Calculated properties

Ag3Au12Sb in P4/mmm, no. 123 by r2SCAN => plasma energy ħω_p 5.72 eV, root-mean-square Fermi velocity 9.01 ×10⁵ m/s, λ × ρ0 14.6 ×10⁻¹⁶ Ω m², ωp,min 5.46 eV, plasma frequency along the direction where it is highest 5.85 eV, ρ0λ along the best axis 14.0 ×10⁻¹⁶ Ω m²
LuNiBC in P4/nmm, no. 129 by r2SCAN => plasma energy ħω_p 3.49 eV, root-mean-square Fermi velocity 5.59 ×10⁵ m/s, λ × ρ0 23.6 ×10⁻¹⁶ Ω m², ωp,min 3.36 eV, plasma frequency along the direction where it is highest 3.74 eV, ρ0λ along the best axis 19.9 ×10⁻¹⁶ Ω m²
Ti2Ni2Rh2GaAl in P-4m2, no. 115 by r2SCAN => plasma energy ħω_p 1.89 eV, root-mean-square Fermi velocity 2.54 ×10⁵ m/s, λ × ρ0 37.8 ×10⁻¹⁶ Ω m², ωp,min 1.68 eV, plasma frequency along the direction where it is highest 2.25 eV, ρ0λ along the best axis 28.3 ×10⁻¹⁶ Ω m²
BaPt2Al9 in I41/amd, no. 141 by r2SCAN => plasma energy ħω_p 3.29 eV, root-mean-square Fermi velocity 4.58 ×10⁵ m/s, λ × ρ0 23.4 ×10⁻¹⁶ Ω m², ωp,min 2.35 eV, plasma frequency along the direction where it is highest 4.64 eV, ρ0λ along the best axis 13.3 ×10⁻¹⁶ Ω m²
La3Zr7Ir4 in C2/m by r2SCAN => plasma energy ħω_p 2.21 eV, root-mean-square Fermi velocity 2.20 ×10⁵ m/s, λ × ρ0 24.1 ×10⁻¹⁶ Ω m², ωp,min 2.02 eV, plasma frequency along the direction where it is highest 2.47 eV, ρ0λ along the best axis 19.0 ×10⁻¹⁶ Ω m²
Ti4InC2Bi in P-6m2, no. 187 by r2SCAN => plasma energy ħω_p 3.88 eV, root-mean-square Fermi velocity 4.88 ×10⁵ m/s, λ × ρ0 17.1 ×10⁻¹⁶ Ω m², ωp,min 1.39 eV, plasma frequency along the direction where it is highest 4.65 eV, ρ0λ along the best axis 12.1 ×10⁻¹⁶ Ω m²
Pt7InBi2P2 in I4/mmm, no. 139 by r2SCAN => plasma energy ħω_p 4.38 eV, root-mean-square Fermi velocity 7.47 ×10⁵ m/s, λ × ρ0 20.4 ×10⁻¹⁶ Ω m², ωp,min 2.31 eV, plasma frequency along the direction where it is highest 5.11 eV, ρ0λ along the best axis 15.3 ×10⁻¹⁶ Ω m²
Sr2Al7Si in P-4m2, no. 115 by r2SCAN => plasma energy ħω_p 4.48 eV, root-mean-square Fermi velocity 8.71 ×10⁵ m/s, λ × ρ0 23.8 ×10⁻¹⁶ Ω m², ωp,min 1.43 eV, plasma frequency along the direction where it is highest 5.40 eV, ρ0λ along the best axis 16.8 ×10⁻¹⁶ Ω m²
Y6Mg5Al in Cmmm, no. 65 by r2SCAN => plasma energy ħω_p 2.92 eV, root-mean-square Fermi velocity 2.99 ×10⁵ m/s, λ × ρ0 18.5 ×10⁻¹⁶ Ω m², ωp,min 2.66 eV, plasma frequency along the direction where it is highest 3.26 eV, ρ0λ along the best axis 15.1 ×10⁻¹⁶ Ω m²
Sr3Ca12Al in P4/mmm by r2SCAN => plasma energy ħω_p 2.43 eV, root-mean-square Fermi velocity 3.29 ×10⁵ m/s, λ × ρ0 30.6 ×10⁻¹⁶ Ω m², ωp,min 2.08 eV, plasma frequency along the direction where it is highest 2.58 eV, ρ0λ along the best axis 28.1 ×10⁻¹⁶ Ω m²
HfRhZn3 in P21/m, no. 11 by r2SCAN => plasma energy ħω_p 3.27 eV, root-mean-square Fermi velocity 5.29 ×10⁵ m/s, λ × ρ0 27.4 ×10⁻¹⁶ Ω m², ωp,min 2.75 eV, plasma frequency along the direction where it is highest 3.73 eV, ρ0λ along the best axis 23.6 ×10⁻¹⁶ Ω m²
La3InTe2 in Immm, no. 71 by r2SCAN+rVV10 => plasma energy ħω_p 2.11 eV, root-mean-square Fermi velocity 4.44 ×10⁵ m/s, λ × ρ0 50.4 ×10⁻¹⁶ Ω m², ωp,min 1.76 eV, plasma frequency along the direction where it is highest 2.28 eV, ρ0λ along the best axis 41.8 ×10⁻¹⁶ Ω m²
La2MgAg3Ga4 in P-4m2, no. 115 by r2SCAN => plasma energy ħω_p 4.68 eV, root-mean-square Fermi velocity 6.09 ×10⁵ m/s, λ × ρ0 14.3 ×10⁻¹⁶ Ω m², ωp,min 3.85 eV, plasma frequency along the direction where it is highest 5.04 eV, ρ0λ along the best axis 12.5 ×10⁻¹⁶ Ω m²
Ag2AuZn2 in Immm, no. 71 by r2SCAN => plasma energy ħω_p 7.81 eV, root-mean-square Fermi velocity 12.4 ×10⁵ m/s, λ × ρ0 10.4 ×10⁻¹⁶ Ω m², ωp,min 6.94 eV, plasma frequency along the direction where it is highest 8.25 eV, ρ0λ along the best axis 9.58 ×10⁻¹⁶ Ω m²
AgAu5Sn6 in C2/m, no. 12 by r2SCAN => plasma energy ħω_p 7.39 eV, root-mean-square Fermi velocity 10.9 ×10⁵ m/s, λ × ρ0 10.3 ×10⁻¹⁶ Ω m², ωp,min 7.00 eV, plasma frequency along the direction where it is highest 7.95 eV, ρ0λ along the best axis 9.03 ×10⁻¹⁶ Ω m²
V2Mo in C2/m, no. 12 by r2SCAN => plasma energy ħω_p 6.57 eV, root-mean-square Fermi velocity 4.71 ×10⁵ m/s, λ × ρ0 5.78 ×10⁻¹⁶ Ω m², ωp,min 5.70 eV, plasma frequency along the direction where it is highest 7.05 eV, ρ0λ along the best axis 4.94 ×10⁻¹⁶ Ω m²
Sr2PdZn4Si3 in P-4m2, no. 115 by r2SCAN => plasma energy ħω_p 3.79 eV, root-mean-square Fermi velocity 5.44 ×10⁵ m/s, λ × ρ0 21.6 ×10⁻¹⁶ Ω m², ωp,min 2.67 eV, plasma frequency along the direction where it is highest 4.24 eV, ρ0λ along the best axis 18.0 ×10⁻¹⁶ Ω m²
SrPd2GaAl in P4/nmm, no. 129 by r2SCAN => plasma energy ħω_p 4.86 eV, root-mean-square Fermi velocity 5.68 ×10⁵ m/s, λ × ρ0 12.9 ×10⁻¹⁶ Ω m², ωp,min 3.99 eV, plasma frequency along the direction where it is highest 5.24 eV, ρ0λ along the best axis 10.6 ×10⁻¹⁶ Ω m²
AgPd2Te4 in Fd-3m, no. 227 by r2SCAN+rVV10 => plasma energy ħω_p 2.82 eV, root-mean-square Fermi velocity 3.66 ×10⁵ m/s, λ × ρ0 24.6 ×10⁻¹⁶ Ω m²
YbCo6Ge6 in P6/mmm, no. 191 by r2SCAN => plasma energy ħω_p 2.43 eV, root-mean-square Fermi velocity 2.47 ×10⁵ m/s, λ × ρ0 22.7 ×10⁻¹⁶ Ω m², ωp,min 2.28 eV, plasma frequency along the direction where it is highest 2.70 eV, ρ0λ along the best axis 20.4 ×10⁻¹⁶ Ω m²
Ni14CuGa in Amm2, no. 38 by r2SCAN => plasma energy ħω_p 4.88 eV, root-mean-square Fermi velocity 3.02 ×10⁵ m/s, λ × ρ0 8.42 ×10⁻¹⁶ Ω m², ωp,min 4.59 eV, plasma frequency along the direction where it is highest 5.08 eV, ρ0λ along the best axis 7.00 ×10⁻¹⁶ Ω m²
HfNiRhZn in I-4m2 by r2SCAN => plasma energy ħω_p 4.89 eV, root-mean-square Fermi velocity 6.56 ×10⁵ m/s, λ × ρ0 13.7 ×10⁻¹⁶ Ω m², ωp,min 2.80 eV, plasma frequency along the direction where it is highest 7.48 eV, ρ0λ along the best axis 5.83 ×10⁻¹⁶ Ω m²
NbMo3 in P4/mmm by r2SCAN => plasma energy ħω_p 7.46 eV, root-mean-square Fermi velocity 8.73 ×10⁵ m/s, λ × ρ0 8.23 ×10⁻¹⁶ Ω m², ωp,min 7.43 eV, plasma frequency along the direction where it is highest 7.51 eV, ρ0λ along the best axis 8.23 ×10⁻¹⁶ Ω m²
La2Rh3AuSb4 in P-4m2, no. 115 by r2SCAN => plasma energy ħω_p 3.81 eV, root-mean-square Fermi velocity 5.67 ×10⁵ m/s, λ × ρ0 20.3 ×10⁻¹⁶ Ω m², ωp,min 2.46 eV, plasma frequency along the direction where it is highest 4.32 eV, ρ0λ along the best axis 15.7 ×10⁻¹⁶ Ω m²
Ru5RhGa6 in Immm, no. 71 by r2SCAN => plasma energy ħω_p 5.78 eV, root-mean-square Fermi velocity 4.58 ×10⁵ m/s, λ × ρ0 8.29 ×10⁻¹⁶ Ω m², ωp,min 5.40 eV, plasma frequency along the direction where it is highest 6.08 eV, ρ0λ along the best axis 7.81 ×10⁻¹⁶ Ω m²
antiperovskite Mn3AgN in Pm-3m by r2SCAN => plasma energy ħω_p 2.71 eV, root-mean-square Fermi velocity 3.83 ×10⁵ m/s, λ × ρ0 29.3 ×10⁻¹⁶ Ω m², transport spin polarisation 55 %
ScNi4Bi in F-43m, no. 216 by r2SCAN => plasma energy ħω_p 2.33 eV, root-mean-square Fermi velocity 1.67 ×10⁵ m/s, λ × ρ0 17.2 ×10⁻¹⁶ Ω m², transport spin polarisation -27 %
Pt5Zn4Al in P4/mmm, no. 123 by r2SCAN => plasma energy ħω_p 7.17 eV, root-mean-square Fermi velocity 11.8 ×10⁵ m/s, λ × ρ0 11.9 ×10⁻¹⁶ Ω m², ωp,min 6.45 eV, plasma frequency along the direction where it is highest 8.45 eV, ρ0λ along the best axis 8.87 ×10⁻¹⁶ Ω m²
MgWNi6 in P4/mmm, no. 123 by r2SCAN => plasma energy ħω_p 2.19 eV, root-mean-square Fermi velocity 3.64 ×10⁵ m/s, λ × ρ0 43.7 ×10⁻¹⁶ Ω m², ωp,min 2.14 eV, plasma frequency along the direction where it is highest 2.22 eV, ρ0λ along the best axis 42.6 ×10⁻¹⁶ Ω m²
Rh2Pt3Cu in P4/mmm, no. 123 by r2SCAN => plasma energy ħω_p 5.94 eV, root-mean-square Fermi velocity 4.29 ×10⁵ m/s, λ × ρ0 6.80 ×10⁻¹⁶ Ω m², ωp,min 5.18 eV, plasma frequency along the direction where it is highest 6.29 eV, ρ0λ along the best axis 5.85 ×10⁻¹⁶ Ω m²
Sc11Ir4Al9 in Cmmm by r2SCAN => plasma energy ħω_p 2.68 eV, root-mean-square Fermi velocity 3.46 ×10⁵ m/s, λ × ρ0 27.3 ×10⁻¹⁶ Ω m², ωp,min 1.62 eV, plasma frequency along the direction where it is highest 3.78 eV, ρ0λ along the best axis 16.7 ×10⁻¹⁶ Ω m²
Ca4RhP in P4/mmm, no. 123 by r2SCAN => plasma energy ħω_p 3.18 eV, root-mean-square Fermi velocity 4.13 ×10⁵ m/s, λ × ρ0 21.1 ×10⁻¹⁶ Ω m², ωp,min 2.36 eV, plasma frequency along the direction where it is highest 3.52 eV, ρ0λ along the best axis 17.9 ×10⁻¹⁶ Ω m²